GGA-PBEsol run on LaRh₆Sn₄ [P6̄m2], indium-on-tin substitution (In_Sn) (9-fold site), 1 of 12 replaced finished: DOS within ~0.4 eV of E_F = 0.512 states/eV per atom
r²SCAN run on Ca3TaNb3N8 [R-3m], neutral Ta-on-Nb antisite, 30-atom cell finished: DOS within ~0.4 eV of E_F = 0.240 states/eV per atom
r2SCAN+SOC run on LiSr₃Ru₂O₉ [P3̄] finished: DOS within ~0.4 eV of E_F = 0.571 states/eV per atom
HSE12 run on La₂WMoC₃ [Cm] finished: DOS within ~0.4 eV of E_F = 0.285 states/eV per atom
r²SCAN run on MnFePtNi₅ [Pmmm], molybdenum-on-manganese substitution (Mo_Mn), 1 of 4 replaced finished: DOS within ~0.4 eV of E_F = 0.590 states/eV per atom, electron spin polarization in an energy window around E_F = -32.91 %, total spin magnetic moment of the cell = 39.01 Bohr magnetons, max. atomic spin moment m_s = 3.844 Bohr magnetons
r²SCAN run on Ag5Cu3 [P-4m2], neutral Ag vacancy (site 2 of 4), 32-atom cell finished: DOS within ~0.4 eV of E_F = 0.278 states/eV per atom
HSE run on Y₂PtAl [P4/mmm], neutral vacancy on the aluminum sublattice (V_Al), supercell of 32 atoms finished: DOS within ~0.4 eV of E_F = 0.416 states/eV per atom
MS-B86bl run on SrMgPt₂Zn [I4̄m2], calcium-on-strontium substitution (Ca_Sr), 1 of 5 replaced finished: DOS within ~0.4 eV of E_F = 0.346 states/eV per atom